Relaxed structures from a DFT study of Zr substituting for Rh at the Σ5 (310)[001] symmetric tilt grain boundary in CsCl-type RhAl

They can include metastable forms and reference structures, such as a clean host or a free molecule. Learned potentials proposed many of the starting structures, and made any amorphous part.

A slab (Al78Rh77Zr), relaxed in r2SCAN with the first 24 atoms held:
156
Lattice="8.9356 0 0 0 9.419 0 0 0 38.47" pbc="T T F"
Al 1.491 3.22 15.878
Al 4.47 3.22 15.878
Al 7.448 3.22 15.878
Rh 0.002 1.298 16.538
Rh 2.98 1.298 16.538
Rh 5.959 1.298 16.538
Al 1.491 6.065 16.52
Al 4.47 6.065 16.52
Al 7.448 6.065 16.52
Rh 0.002 4.334 17.822
Rh 2.98 4.334 17.822
Rh 5.959 4.334 17.822
Al 1.491 8.882 17.813
Al 4.47 8.882 17.813
Al 7.448 8.882 17.813
Rh 0.002 1.294 19.109
Rh 2.98 1.294 19.109
Rh 5.959 1.294 19.109
Al 1.491 6.041 19.126
Al 4.47 6.041 19.126
Al 7.448 6.041 19.126
Al 1.491 3.213 19.758
Al 4.47 3.213 19.758
Al 7.448 3.213 19.758
Al 1.474 3.247 6.502
Al 7.464 3.246 6.502
Al 4.469 3.373 6.503
Rh 0.001 1.401 7.308
Rh 3.03 1.505 7.3
Rh 5.909 1.503 7.3
Al 4.469 8.926 8.101
Al 1.637 9.08 8.073
Al 7.303 9.078 8.074
Rh 2.947 4.313 8.206
Rh 5.991 4.311 8.205
Rh 0 4.25 8.254
Zr 0.006 6.808 8.392
Al 1.518 2.368 9.12
Al 4.469 2.437 9.115
Al 7.42 2.367 9.12
Rh 2.885 7.136 9.11
Rh 6.052 7.136 9.11
Al 4.47 5.275 9.959
Rh 0.002 0.46 10.052
Rh 2.997 0.5 10.082
Rh 5.941 0.499 10.081
Al 1.55 5.151 10.109
Al 7.389 5.153 10.107
Al 1.464 7.985 10.91
Al 4.47 7.982 10.921
Al 7.475 7.985 10.908
Rh 0.002 3.287 11.009
Rh 2.998 3.296 11.025
Rh 5.942 3.295 11.025
Al 1.486 1.402 11.939
Al 7.453 1.402 11.939
Rh 0.002 6.114 11.927
Al 4.469 1.4 11.967
Rh 2.995 6.109 11.973
Rh 5.945 6.109 11.974
Rh 0.001 8.919 12.845
Rh 2.977 8.918 12.85
Rh 5.962 8.918 12.849
Al 1.492 4.2 12.883
Al 4.47 4.207 12.887
Al 7.447 4.201 12.882
Rh 0.001 2.341 13.817
Rh 2.978 2.339 13.823
Rh 5.96 2.339 13.823
Al 1.49 7.05 13.831
Al 7.449 7.05 13.83
Al 4.47 7.057 13.845
Al 1.49 0.433 14.75
Al 4.469 0.432 14.753
Al 7.449 0.433 14.75
Rh 0.002 5.1 14.765
Rh 2.979 5.095 14.778
Rh 5.96 5.094 14.778
Rh 0.002 7.951 15.729
Rh 2.978 7.95 15.736
Rh 5.961 7.951 15.735
Rh 0.001 7.934 19.902
Rh 2.98 7.934 19.903
Rh 5.958 7.934 19.903
Al 1.491 0.422 20.874
Al 4.469 0.422 20.873
Al 7.448 0.422 20.874
Rh 0.001 5.08 20.887
Rh 2.98 5.079 20.887
Rh 5.959 5.079 20.887
Rh 0.001 2.324 21.838
Rh 2.98 2.323 21.838
Rh 5.958 2.323 21.838
Al 1.491 7.028 21.795
Al 4.469 7.028 21.795
Al 7.448 7.028 21.795
Al 1.491 4.175 22.772
Al 4.47 4.175 22.772
Al 7.448 4.175 22.772
Rh 0.002 8.91 22.781
Rh 2.98 8.91 22.781
Rh 5.959 8.91 22.781
Al 1.491 1.391 23.69
Al 4.47 1.391 23.69
Al 7.448 1.391 23.69
Rh 0.002 6.086 23.698
Rh 2.981 6.086 23.699
Rh 5.959 6.086 23.699
Al 1.491 7.978 24.649
Al 4.47 7.978 24.649
Al 7.448 7.978 24.649
Rh 0.002 3.262 24.662
Rh 2.981 3.262 24.662
Rh 5.959 3.262 24.662
Rh 0.002 0.46 25.596
Rh 2.98 0.46 25.596
Rh 5.959 0.46 25.596
Al 1.491 5.153 25.598
Al 4.47 5.153 25.598
Al 7.448 5.153 25.598
Rh 0.002 7.05 26.519
Rh 2.98 7.05 26.519
Rh 5.959 7.05 26.519
Al 1.491 2.331 26.576
Al 4.47 2.331 26.576
Al 7.448 2.331 26.576
Rh 0.002 4.205 27.451
Rh 2.981 4.205 27.452
Rh 5.959 4.205 27.452
Al 1.491 8.97 27.481
Al 4.47 8.97 27.481
Al 7.448 8.97 27.481
Al 1.491 6.105 28.411
Al 4.469 6.105 28.411
Al 7.448 6.105 28.411
Rh 0.003 1.449 28.512
Rh 2.981 1.449 28.512
Rh 5.96 1.449 28.512
Rh 0.002 8.02 29.274
Rh 2.981 8.02 29.274
Rh 5.959 8.02 29.274
Al 1.491 3.329 29.484
Al 4.47 3.329 29.484
Al 7.448 3.329 29.484
Rh 0.001 5.223 30.193
Rh 2.98 5.222 30.193
Rh 5.958 5.222 30.193
Al 1.492 0.413 30.344
Al 4.47 0.413 30.344
Al 7.449 0.413 30.344
Al 1.491 6.962 31.217
Al 4.47 6.962 31.217
Al 7.448 6.962 31.217
Rh 0.002 8.768 31.982
Rh 2.981 8.768 31.982
Rh 5.959 8.768 31.982

A slab (Al78Rh77Zr), relaxed in r2SCAN with the first 24 atoms held:
156
Lattice="8.9356 0 0 0 9.419 0 0 0 38.47" pbc="T T F"
Al 1.491 3.22 15.878
Al 4.47 3.22 15.878
Al 7.448 3.22 15.878
Rh 0.002 1.298 16.538
Rh 2.98 1.298 16.538
Rh 5.959 1.298 16.538
Al 1.491 6.065 16.52
Al 4.47 6.065 16.52
Al 7.448 6.065 16.52
Rh 0.002 4.334 17.822
Rh 2.98 4.334 17.822
Rh 5.959 4.334 17.822
Al 1.491 8.882 17.813
Al 4.47 8.882 17.813
Al 7.448 8.882 17.813
Rh 0.002 1.294 19.109
Rh 2.98 1.294 19.109
Rh 5.959 1.294 19.109
Al 1.491 6.041 19.126
Al 4.47 6.041 19.126
Al 7.448 6.041 19.126
Al 1.491 3.213 19.758
Al 4.47 3.213 19.758
Al 7.448 3.213 19.758
Al 7.448 3.103 6.413
Al 1.532 3.188 6.473
Al 4.429 3.189 6.472
Zr 7.449 6.184 7.129
Rh 0.024 1.428 7.33
Rh 2.981 1.371 7.323
Rh 5.936 1.428 7.33
Rh 5.971 4.301 8.11
Rh 8.926 4.301 8.11
Al 1.501 8.891 8.069
Al 4.46 8.89 8.068
Al 7.449 9.028 8.142
Rh 2.981 4.245 8.188
Al 1.525 2.355 9.121
Al 4.436 2.355 9.121
Al 7.448 2.379 9.105
Rh 2.98 7.119 9.131
Rh 5.976 7.105 9.058
Rh 8.921 7.105 9.059
Al 1.494 5.228 9.983
Al 4.466 5.228 9.983
Al 7.448 5.201 10.046
Rh 0.011 0.466 10.074
Rh 2.979 0.476 10.084
Rh 5.948 0.466 10.073
Rh 0.007 3.307 10.971
Rh 2.981 3.313 11.003
Rh 5.954 3.307 10.971
Al 1.516 7.986 10.97
Al 4.444 7.986 10.969
Al 7.448 7.983 10.957
Al 1.496 1.411 11.944
Al 4.464 1.411 11.944
Al 7.448 1.408 11.932
Rh 0.008 6.103 11.958
Rh 2.98 6.09 11.978
Rh 5.953 6.102 11.958
Al 1.489 4.199 12.875
Al 4.471 4.199 12.875
Al 7.448 4.199 12.869
Rh 0.002 8.922 12.855
Rh 2.98 8.923 12.87
Rh 5.958 8.922 12.854
Rh -0.001 2.34 13.806
Rh 2.98 2.341 13.816
Rh 5.96 2.34 13.806
Al 1.491 7.045 13.842
Al 4.469 7.045 13.842
Al 7.448 7.045 13.835
Al 1.489 0.436 14.758
Al 4.472 0.436 14.758
Al 7.448 0.434 14.754
Rh 0.001 5.09 14.773
Rh 2.98 5.089 14.781
Rh 5.96 5.089 14.774
Rh 0.001 7.95 15.732
Rh 2.981 7.95 15.739
Rh 5.96 7.949 15.731
Rh 0.001 7.935 19.904
Rh 2.979 7.934 19.902
Rh 5.959 7.935 19.903
Al 1.491 0.421 20.875
Al 4.47 0.421 20.875
Al 7.448 0.421 20.875
Rh 0.001 5.082 20.889
Rh 2.98 5.08 20.886
Rh 5.959 5.08 20.887
Rh 0.002 2.322 21.831
Rh 2.98 2.324 21.838
Rh 5.958 2.324 21.839
Al 1.49 7.03 21.796
Al 4.47 7.03 21.795
Al 7.449 7.03 21.797
Al 1.491 4.175 22.771
Al 4.47 4.177 22.772
Al 7.449 4.175 22.771
Rh 0.002 8.912 22.788
Rh 2.98 8.91 22.782
Rh 5.96 8.91 22.782
Al 1.491 1.391 23.69
Al 4.47 1.392 23.692
Al 7.449 1.392 23.69
Rh 0.002 6.087 23.703
Rh 2.98 6.088 23.696
Rh 5.96 6.088 23.697
Rh 0.002 3.256 24.653
Rh 2.981 3.265 24.663
Rh 5.96 3.266 24.663
Al 1.489 7.977 24.656
Al 4.47 7.977 24.655
Al 7.451 7.978 24.657
Rh 0.002 0.463 25.617
Rh 2.978 0.462 25.592
Rh 5.961 0.462 25.592
Al 1.49 5.157 25.594
Al 4.47 5.163 25.59
Al 7.449 5.157 25.594
Rh 0.002 7.048 26.533
Rh 2.974 7.05 26.52
Rh 5.965 7.051 26.52
Al 1.49 2.333 26.578
Al 4.47 2.333 26.576
Al 7.45 2.333 26.578
Rh 2.982 4.213 27.446
Rh 5.957 4.213 27.446
Rh 0.002 4.228 27.455
Al 1.489 8.98 27.486
Al 4.47 8.97 27.474
Al 7.45 8.98 27.486
Al 4.47 6.116 28.388
Rh 2.988 1.44 28.502
Rh 5.953 1.44 28.503
Al 1.451 6.073 28.465
Al 7.488 6.073 28.465
Rh 0.002 1.522 28.578
Rh 0.003 8.004 29.258
Rh 2.978 8.013 29.267
Rh 5.962 8.013 29.267
Al 1.526 3.388 29.424
Al 7.413 3.388 29.423
Al 4.47 3.296 29.508
Rh 3.001 5.22 30.173
Rh 5.937 5.22 30.174
Al 1.492 0.414 30.351
Al 4.47 0.401 30.357
Al 7.448 0.414 30.351
Al 1.518 6.935 31.137
Al 7.422 6.934 31.137
Al 4.469 6.956 31.238
Rh 0.002 8.66 31.966
Rh 2.966 8.748 31.981
Rh 5.974 8.747 31.98
